crystal  space group  system  lab value  theory  remark  result
ordered In0.25Al0.75Sb  P3m1  -  -  SevenNet-l3i5 (machine-learned potential)  -  formation enthalpy -0.15 eV per atom
MoRh3Ga2 intermetallic  P4/mmm  -  -  MS2  -  electronic density of states near the Fermi level (within about 0.2 eV) 0.471 states/eV per atom
GeBi4Te7  P-3m1  +4.5% shear, axes [1-100] and [0001]  -  r²SCAN+rVV10  without LO-TO splitting  maximum zone-center phonon frequency (no LO-TO splitting) 153 cm^-1
LaNi4Sn intermetallic  Cmmm  -  -  r²SCAN  -  average volume per atom 15.9 Å³ per atom
BaInN (barium indium nitride)  P4/nmm  -  -  rev-vdW-DF2  -  computed band gap 0.00 eV
TaGe (tantalum germanide)  P-6m2  -  -  HSE  -  average volume per atom 16.7 Å³ per atom
Ga4In2PSb5  P3m1  -  -  SCAN  -  formation enthalpy -0.13 eV per atom
Ti2CoAl3 intermetallic  P4/mmm  -  -  BLYP  -  electronic density of states near the Fermi level (within about 0.4 eV) 0.806 states/eV per atom
LaNbO4 (lanthanum niobium oxide)  I41/a  -  LaNbO4 (monoclinic, C2/c): density 5.906 g/cm³ (powder, X-ray density, XRD unit cell)  r²SCAN  -  crystal density 5.799 g cm⁻³; mean nearest-neighbor separation 1.974 Å; lattice parameter a 5.403 Å; c-axis length 11.61 Å; mean interatomic distance between lanthanum and its 8 nearest neighbouring atoms 2.507 Å
tetragonal SiS2  I-42d  -  SiS2 (Ibam): formation enthalpy -250.6 kJ/mol (298 K)  LDA  -  formation enthalpy -0.75 eV per atom
NiCu4 intermetallic  I4/m  -  -  r²SCAN  -  electronic density of states near the Fermi level (within about 0.2 eV) 0.407 states/eV per atom
AgAl4 intermetallic  R-3m  -  -  BEEF-vdW  -  ρ_0λ along c 8.462 10⁻¹⁶ Ω m²